First-principles data

## WF6 on H-terminated diamond(100)-(2×1), one H per dimer atom, non-dissociative adsorption, θ = 0.99 nm⁻²
r²SCAN+rVV10 results
remark: the gap nearly closes, so it's sensitive to the cell and method
net Bader charge on the adsorbate: -0.13 e
vacuum level shift on adsorption: 0.52 eV

## GaEt3 adsorbed on fluorinated monoclinic HfO2(001), with 7.6 bridging F per nm², non-dissociative adsorption, θ = 0.95 nm⁻²
r²SCAN+rVV10 results
remark: one of several forms of this termination; the surface is metastable, as it has a lower form
net Bader charge on the adsorbate: 0.08 e
vacuum level shift on adsorption: -0.23 eV

## CH3CH2O adsorbed on Rh(111) already carrying 6.0 Cl adatoms per square nanometre, surface cell area 1.01 nm²
rev-vdW-DF2 results
net Bader charge on the adsorbate: -0.36 e
work function change on adsorption: -0.27 eV
highest harmonic wavenumber of the adsorbate: 3020 cm-1

## MoO(OH) adsorbed on Mo(321)
rev-vdW-DF2 results
net Bader charge on the adsorbate: -1.09 e
work function change on adsorption (one adsorbate per 1.11 nm²): -0.15 eV
highest harmonic wavenumber of the adsorbate: 3548 cm-1

## CCHCHCHCCHO adsorbed on the Ir (211) facet
rev-vdW-DF2 results
net Bader charge on the adsorbate: -0.84 e
work function change on adsorption (one adsorbate per 1.09 nm²): -0.76 eV
highest harmonic wavenumber of the adsorbate: 3046 cm-1

## RuH(PF2)2(PF3) adsorbed on the Ru (0001) facet
rev-vdW-DF2 results
net Bader charge on the adsorbate: -0.47 e
work function change on adsorption (one adsorbate per 1.59 nm²): 0.52 eV
highest harmonic wavenumber of the adsorbate: 1077 cm-1

## acetylacetone (enol) adsorbed on bare bixbyite In2O3(111), coverage 0.56 per nm², intact
r²SCAN+rVV10 results
remark: at best metastable, as a reacted form is lower in r2SCAN+rVV10
net Bader charge on the adsorbate: -0.16 e
vacuum level shift on adsorption: -0.19 eV

## HfCl4 adsorbed on the clean Cu(111) surface, non-dissociative adsorption, θ = 1.14 nm⁻²
r²SCAN+rVV10 results
net Bader charge on the adsorbate: -0.30 e
work function change on adsorption: 0.30 eV

## CF2 on the bare RuAl(110) surface, non-dissociative adsorption, θ = 1.00 nm⁻²
r²SCAN+rVV10 results
remark: at best metastable, as a reacted form is lower in r2SCAN+rVV10
net Bader charge on the adsorbate: -0.62 e
work function change on adsorption: 0.31 eV

## CO adsorption on fluorinated β-Ga2O3(010) (2.9 F_t and 8.7 F_br per nm²), non-dissociative adsorption, θ = 0.73 nm⁻²
r²SCAN+rVV10 results
remark: the surface is metastable, as it has a lower form
net Bader charge on the adsorbate: 0.12 e
vacuum level shift on adsorption: -0.39 eV

## CH2 adsorbed on Co/Si-terminated CoSi(100) precovered with 9.4 SiCl per nm², 1.17 nm² cell
rev-vdW-DF2 results
remark: the layer rearranges into a higher form than its reference, and a lower one may exist
net Bader charge on the adsorbate: -0.83 e
work function change on adsorption: 0.09 eV
highest harmonic wavenumber of the adsorbate: 3088 cm-1

## W(CO)6 adsorption complex on hydroxylated wz-ZnO(10-10) (3.0 terminal OH/nm², 3.0 bridging OH/nm², 3.0 H2O/nm²), non-dissociative adsorption, θ = 0.75 nm⁻²
r²SCAN+rVV10 results
net Bader charge on the adsorbate: -0.03 e
vacuum level shift on adsorption: 0.05 eV

## atomic F adsorbed on bare IrO2(110), coverage 0.83 per nm²
r²SCAN+rVV10 results
remark: the thin slab distorts
net Bader charge on the adsorbate: -0.58 e
work function change on adsorption: 0.45 eV
magnitude of the adsorbate's Hirshfeld spin moment: 0.00 μB

## Mo((CH3)3CNH)(NH2) adsorbed on Mo/N-terminated β-Mo2N(001)
rev-vdW-DF2 results
remark: the program warned about an electronic state
net Bader charge on the adsorbate: -0.41 e
work function change on adsorption (one adsorbate per 1.08 nm²): -0.90 eV
highest harmonic wavenumber of the adsorbate: 3411 cm-1

## SiI4 adsorbed on hydroxylated α-quartz SiO2(0001) with 9.7 geminal OH groups per nm², non-dissociative adsorption, θ = 0.70 nm⁻²
r²SCAN+rVV10 results
net Bader charge on the adsorbate: 0.06 e
vacuum level shift on adsorption: -0.06 eV

## MoO2Cl2 on the Si-precovered (16.9 atoms nm⁻²), Si-terminated tetragonal MoSi2(112) surface, surface cell area 1.24 nm²
rev-vdW-DF2 results
remark: the surface itself rearranges; the layer rearranges into a lower form than its reference; the layer has a lower arrangement that the search missed
net Bader charge on the adsorbate: -1.29 e
work function change on adsorption: 0.77 eV
highest harmonic wavenumber of the adsorbate: 1000 cm-1

## AlH(CH3)2Br adsorbed on Al-terminated Al3Ti(110)
rev-vdW-DF2 results
remark: some starts fell apart, so it may be short-lived
net Bader charge on the adsorbate: -1.34 e
work function change on adsorption (one adsorbate per 1.4 nm²): -0.02 eV
highest harmonic wavenumber of the adsorbate: 3010 cm-1

## CH2N/NiSi(010) (Ni/Si-terminated, axis convention b < a < c)
rev-vdW-DF2 results
net Bader charge on the adsorbate: -1.63 e
work function change on adsorption (one adsorbate per 1.16 nm²): -0.19 eV
highest harmonic wavenumber of the adsorbate: 2971 cm-1

## HCHO adsorbed on hydroxylated monoclinic ZrO2(-111) with 4.5 × 10¹⁴ bridging OH per cm², non-dissociative adsorption, θ = 0.75 nm⁻²
r²SCAN+rVV10 results
remark: a bond of the surface opens
net Bader charge on the adsorbate: -0.14 e
vacuum level shift on adsorption: -0.09 eV

## CHNC(CH3)NCH/CoAl(110) with mixed Al/Co termination
rev-vdW-DF2 results
net Bader charge on the adsorbate: -1.71 e
work function change on adsorption (one adsorbate per 0.91 nm²): -1.15 eV
highest harmonic wavenumber of the adsorbate: 3032 cm-1

## CH2C(O)CHCC adsorbate on CoSi2(111), Si-terminated
rev-vdW-DF2 results
net Bader charge on the adsorbate: -2.69 e
work function change on adsorption (one adsorbate per 1.12 nm²): -0.51 eV
highest harmonic wavenumber of the adsorbate: 3103 cm-1

## Ta(NMe2)5 adsorbed on Si(111), with one H on each top Si atom, non-dissociative adsorption, θ = 0.87 nm⁻²
r²SCAN+rVV10 results
net Bader charge on the adsorbate: -0.01 e
vacuum level shift on adsorption: -0.34 eV

## adsorbed F2 on hydroxylated anatase-TiO2(001), 4.7 terminal OH/nm², non-dissociative adsorption, θ = 0.78 nm⁻²
r²SCAN+rVV10 results
remark: the real surface's reconstruction is left out; at best metastable, as a reacted form is lower in r2SCAN+rVV10
net Bader charge on the adsorbate: -0.16 e
vacuum level shift on adsorption: 0.21 eV

## acetic acid adsorbed on hydroxylated α-Al2O3(0001), with 15.3 bridging OH per nm², coverage 0.73 per nm², intact
r²SCAN+rVV10 results
net Bader charge on the adsorbate: -0.06 e
vacuum level shift on adsorption: -0.01 eV